Crystal  System  Functional  Remark  Result
otherwise clean 2×1 Si0.75Ge0.25(001)  reaction Cl* + H* → HCl(g) (recombinative desorption) at the two atoms of one dimer (Si-Cl and Si-H), 2.41 nm² simulation cell  rev-vdW-DF2//r2SCAN+rVV10  not checked against measurements; one random arrangement of the alloy; the surface rearranged as it relaxed  reaction energy ΔEr to the isolated products 2.60 eV; energy change of reaction up to the adsorbed products 2.22 eV; desorption energy of the gaseous product 0.39 eV
Sc-substituted wurtzite AlN (50% cation-site substitution)  (0001) film, in-plane biaxial strain +2%, a single quasi-random Al24Sc24N48 configuration, best (lowest) unconstrained path found for reversing P in 48 f.u.  r2SCAN+rVV10  not checked against measurements  polarization reversal barrier 10.3 meV per formula unit
silicon  substitutional tantalum, spin-polarized, total moment 0 μB at charge state +1 and 1 μB at charge state 0  r2SCAN  such values missed their lab check  Franck–Condon shift dFC in charge state +1, from the geometry of charge state 0 0.10 eV; Franck–Condon shift dFC in charge state 0, from the geometry of charge state +1 0.47 eV
gaseous NClBr2⁺  doublet, cation of: dibromochloroamine  ωB97X-D3(BJ)  -  harmonic vibrational frequency of mode 1 of 6 (ascending order) 185 cm^-1; harmonic vibrational frequency of mode 2 of 6 (ascending order) 186 cm^-1; harmonic vibrational frequency of mode 3 of 6 (ascending order) 226 cm^-1; harmonic vibrational frequency of mode 4 of 6 (ascending order) 385 cm^-1; harmonic vibrational frequency of mode 5 of 6 (ascending order) 820 cm^-1; harmonic vibrational frequency of mode 6 of 6 (ascending order) 893 cm^-1
gas-phase reaction Rh(dmap)3 + NH3 → Rh(NH2)(dmap)2 + Hdmap  dmap: 1-dimethylamino-2-propoxo  transition-state theory on r2SCAN-D4//PBE0-D3(BJ)  not checked against measurements; the saddle lies below the separated products; the reactants first form a complex; the barrier from the reactants' complex may be much higher  log10 of the rate per molecule in s⁻¹ at a co-reactant partial pressure of 100 Pa and 200 °C 3.6; log10 of the rate per molecule in s⁻¹ at a co-reactant partial pressure of 100 Pa and 300 °C 3.4; log10 of the rate per molecule in s⁻¹ at a co-reactant partial pressure of 100 Pa and 400 °C 3.3
bare Ru(0001)  reaction [C6H17N2Si]* + Ta(NMe2)5 → NMe2* + [C6H17N2Si]Ta(NMe2)4* (Ta(NMe2)5 = pentakis(dimethylamido)tantalum) at a full inhibitor layer of bis(dimethylamino)dimethylsilane (bound by SiMe2(NMe2)2 → SiC6H17N2* + ½ H2; 1.9 per nm²), less one molecule per cell,, 1.57 nm² cell, gas at 10 Pa  transition-state theory on r2SCAN+rVV10  not checked against measurements; a structure isn't fully relaxed; from a constrained structure, not a true saddle; with estimated vibrations  log10(ν / s⁻¹) of the reaction out of the adsorbed state at 250 °C 9.0; base-10 logarithm of the unimolecular rate constant from the adsorbed state in s⁻¹ at 250 °C -20.6
Ruddlesden-Popper Sr3Sn2O7  stress-free, space group Cmc21  r2SCAN+rVV10  not checked against measurements  fractional contribution of oxygen to the valence band edge 0.95; fraction of O character at the bottom of the conduction band 0.46; fraction of Sn character at the bottom of the conduction band 0.44; fraction of Sr character at the bottom of the conduction band 0.10
substrate-free HfO2 film with a thickness of 8 cation layers, cut parallel to the (111) plane of the polar Pca21 crystal  c-axis polarization, per 45 Å² cell: 1 extra OH⁻ on the positive side, 1 extra H⁺ on the negative side  r2SCAN+rVV10  not checked against measurements  cation layer 7–8 spacing change vs. bulk (layer 1 at the positive polar face) -0.4 %